r²SCAN+rVV10 predicts that tetragonal Ba3OTe2 (P4/nmm) has a ΔEf of -2.38 eV atom⁻¹.

DFT-r2SCAN gives orthorhombic Ca2AlVO5 (Ima2) a B0 of 146 GPa.

DFT-r2SCAN gives orthorhombic Ca5Ga2N4(100) (Cmce) an Ead (intact H2, r2SCAN) of -0.08 eV.

DFT-r2SCAN gives orthorhombic YSc2O4 (Cmcm) a calculated band-gap energy of 0.00 eV.

DFT-r2SCAN gives rhombohedral Y2Rh3Ga (R-3m) a density of 8.68 g/cm³, a decomposition energy ΔEd (compound minus competing phases) of -17 meV/atom, an E_coh per atom of 5.47 eV atom⁻¹ and an electronic DOS g(EF) of 0.45 per eV per atom.

r²SCAN+rVV10 predicts that hexagonal CaAgBi (P63mc) has a B0 of 53 GPa.

DFT-r2SCAN gives orthorhombic Sc3GeTe2 (Fddd) a magnetic moment per atom of 0.00 μ_B/atom.

DFT-r2SCAN gives the (11-26) surface of YZrCo7 (R-3m) a surface energy σ of 2.19 J/m^2.